With r2SCAN on HSE06 geometries, we obtain for Va_Zn-Ag_Zn in wurtzite ZnO (charge +1, spin 1, about C1 symmetry, nucleus: Zn with 4 O at 1.94 to 2.02 Å, 3.97 Å from the atom with the most spin) (remark: the ground state is unsure) a zinc-67 nuclear quadrupole coupling constant (NQCC) of 14.1 MHz and a site spin magnetisation (Voronoi-cell integration) of 0.013 electrons.